According to DFT-r2SCAN, HgIr2Se4 [Fd-3m] has a density of 9.65 g/cm³, an energy above competing phases of 10 meV/atom and a cohesive energy of 3.91 eV/atom.
According to DFT-HSE06, AgCuRbS4V [#40] has a calculated band gap of 2.07 eV.